Computed values

KPH (space group P1, No. 1) by GW (G0W0@r2SCAN) -> calculated smallest direct gap 3.768 eV
Al5Cu3NiIr (space group Cm, No. 8) by LAK (remark: doubtful: it includes the strain energy of another functional's geometry) -> formation energy -0.42 eV per atom
PdPtFe6 (space group Fm-3m, No. 225), [001] axis strained uniaxially by +1.5% by MS2 -> density of states within about 0.2 eV of the Fermi level 0.987 states/eV per atom, spin polarisation near the Fermi level -69.89 %, largest spin moment on one atom 2.886 μB, energy relative to the unstrained cell -1.524 meV/atom, uniaxial stress, positive in tension -1.563 GPa
Ga8Mn3Hf (space group P3m1, No. 156), 6 GPa by GGA-PBEsol -> reflectance at 589 nm 57.07 %, refractive index at 589 nm 3.342, extinction coefficient at 589 nm 3.505, refractive index at 193 nm 0.958, extinction coefficient at 193 nm 2.838
ordered Cd2PdGa0.5Al0.5 (space group P-6m2, No. 187), ε_biax = -1.2% in the (0001) plane by r2SCAN-L -> volume 18.5 Å³ per atom
Pb4H6Cl10Si4 (space group P-1) by r2SCAN+D3(BJ) -> calculated band gap 2.46 eV
VMo2Nb3C2N4 (space group Cm, No. 8) by r2SCAN meta-GGA -> formation energy -0.69 eV per atom
Sn8PdAgNi4 (space group C2/m, No. 12), ε_biax = -2% in the (001) plane by HSE06 hybrid DFT -> calculated band gap 0.00 eV
ordered Ga0.125Al0.875Sb0.25As0.75 (space group Pm, No. 6) by DD-r2SCANH -> calculated smallest direct gap 1.557 eV
RhPtCa2Si2 (space group P21/m, No. 11) by GGA-PBEsol -> volume 19.3 Å³ per atom
GeH2Br2 (space group C2/m) by r2SCAN+rVV10 -> calculated smallest direct gap 2.956 eV
FeLa2Te (space group R-3m, No. 166) by GGA-PBEsol -> net magnetic moment 0.22 μB per atom
Ga3Ru7 (space group C2/m, No. 12) by r2SCAN+rVV10 -> formation energy -0.02 eV per atom
AgHgPS4 (space group I-4), on the lattice of NaHgPS4 by HSE06 hybrid DFT -> mean electron effective mass 0.25 electron masses
BaAg2SbSi (space group I4mm) by r2SCAN meta-GGA -> density of states within about 0.2 eV of the Fermi level 0.254 states/eV per atom
Co2Cr2VNb3 (space group Cmcm, No. 63) by r2SCAN meta-GGA -> volume 13.7 Å³ per atom
Sn2CaSe3 (space group P-3m1, No. 164) by rSCAN -> formation energy -1.01 eV per atom
V5Fe (space group Cmmm) by HSE06 hybrid DFT -> volume 12.4 Å³ per atom
Lu2VNiO6 (space group R-3) by GGA-PBEsol (remark: doubtful) -> density of states within about 0.2 eV of the Fermi level 0.414 states/eV per atom, spin polarisation near the Fermi level -99.97 %, largest spin moment on one atom 1.365 μB
rhombohedral MnLa2CoO6 by r2SCAN meta-GGA (remark: doubtful: the run may have ended in a false, metastable or unconverged electronic or spin state) -> density of states within about 0.2 eV of the Fermi level 0.442 states/eV per atom, spin polarisation near the Fermi level -100 %
gamma-MoC by GGA-PBEsol -> density of states within about 0.2 eV of the Fermi level 0.211 states/eV per atom, mean Fermi velocity 5.699 10⁵ m/s
Hg6S3Se2Te (space group R3m, No. 160) by HSE06 hybrid DFT -> calculated band gap 0.00 eV
PbLaAgSe3 (space group P21/m) by vdW-DF2 -> onset of strong absorption (10 per μm) 2.084 eV, reflectance at 589 nm 40.08 %, refractive index at 589 nm 4.388, extinction coefficient at 589 nm 0.510, refractive index at 193 nm 1.358, extinction coefficient at 193 nm 1.747
ordered Hf0.5Zr0.5O2 (space group Cmmm, No. 65), +0.75% [100]/[001] shear strain by r2SCAN meta-GGA -> hole mass (harmonic mean over directions) 1.935 m_e, energy relative to the unstrained cell 0.251 meV/atom, shear stress 0.825 GPa
ordered Hg0.125Cd0.375Zn0.5Te (space group R3m, No. 160) by GLLB-SC -> hole mass (harmonic mean over directions) 0.169 m_e
BiY2Te (space group Fd-3m, No. 227) by GGA-PBEsol -> density of states within about 0.4 eV of the Fermi level 0.413 states/eV per atom
zinc-blende BeTe, [110] axis strained uniaxially by -2.4% by GFN1-xTB (tight binding) -> volume 21.1 Å³ per atom
GaFe3Mn2S8 (space group R-3m, No. 166) by GGA-PBEsol -> density of states within about 0.4 eV of the Fermi level 0.799 states/eV per atom, spin polarisation near the Fermi level 37.88 %, shear modulus (Hill average) 34.96 GPa, Young's modulus (Hill average) 92.18 GPa, elastic constant C11 129.3 GPa, elastic constant C12 59.43 GPa
Nb6TaZr (space group Amm2, No. 38) by WC -> density of states within about 0.2 eV of the Fermi level 1.549 states/eV per atom
Pd2LaCaSi4 (space group Amm2, No. 38) by HSE12 -> density of states within about 0.2 eV of the Fermi level 0.272 states/eV per atom
Tl3AsS3 (space group R3m), -1.6% biaxial strain in the (0001) plane by SevenNet-0 (machine-learned potential) (remark: doubtful: it relaxed to a cell whose proportions differ from the given one's by over 8%) -> energy relative to the unstrained cell 0.173 meV/atom, mean in-plane stress, positive in tension -0.049 GPa
ZnPt4Co (space group P4/mmm, No. 123) by PET-OMat-S (machine-learned potential) -> bulk modulus 201 GPa